Simulation summary

diffusion of the pair of substitutional Cr and a vacancy on Ni sites along the Σ3 (111)[1-10] symmetric tilt grain boundary in CsCl-type NiAl; RPBE (remark: not checked against measurements); segregation energy from the same defect in bulk NiAl (negative if bound) -0.46 eV